Computed values

TaIr5Al4 (space group P4/mmm), neutral Ta-on-Al antisite (site 1 of 2), 40-atom cell
functional: DFT-PBEsol
density of states within about 0.4 eV of the Fermi energy: 0.252 states/eV per atom

ZrAg₂In (space group Fm3̄m), V_{Zr} (q = 0), 32 atoms per supercell
functional: DFT-HSE06
density of states within about 0.4 eV of the Fermi energy: 0.278 states/eV per atom

Cu5Ge (space group R32), Zn substituting for Ge, 1 in 4
functional: BEEF-vdW
density of states within about 0.4 eV of the Fermi energy: 0.287 states/eV per atom

Zr₂CuAl₅ (space group Pbam)
functional: DFT-HSE06
density of states within about 0.4 eV of the Fermi energy: 0.213 states/eV per atom

YPb₃ (space group Pm3̄m), Ca_{Y}, 25% Ca doping
functional: DFT (LDA)
density of states within about 0.4 eV of the Fermi energy: 0.486 states/eV per atom

Zr₂FeAl₃ (space group R3̄m), Sc_{Zr}, 1 out of 8
functional: DFT-r2SCAN
density of states within about 0.4 eV of the Fermi energy: 0.682 states/eV per atom
spin polarization near E_F: 0.50 %
largest atomic spin magnetic moment: 2.637 μB

Ta₂Mn₃Ge (space group R3̄m)
functional: WC
density of states within about 0.4 eV of the Fermi energy: 0.943 states/eV per atom
spin polarization near E_F: 45.04 %
largest atomic spin magnetic moment: 1.194 μB

V3AlC2 (space group P63/mmc), neutral H interstitial, 48-atom cell
functional: MS-B86bl
density of states within about 0.4 eV of the Fermi energy: 0.484 states/eV per atom

Sc₅CuZn₄ (space group P4/mmm), Cu_{Sc} (q = 0) (site 3 of 3), 40 atoms per supercell
functional: r²SCAN+rVV10
density of states within about 0.4 eV of the Fermi energy: 0.705 states/eV per atom

ScWF6 (space group Fm-3m)
functional: BEEF-vdW
remark: doubtful: a missing or small moment may come from starting with too little spin, or none
density of states within about 0.4 eV of the Fermi energy: 0.953 states/eV per atom

Ir2AgZn9 (space group P4/mmm)
functional: DFT-PBEsol
density of states within about 0.4 eV of the Fermi energy: 0.298 states/eV per atom

CoPt7 (space group Fm-3m)
functional: WC
density of states within about 0.4 eV of the Fermi energy: 1.408 states/eV per atom
spin polarization near E_F: -28.89 %
largest atomic spin magnetic moment: 2.114 μB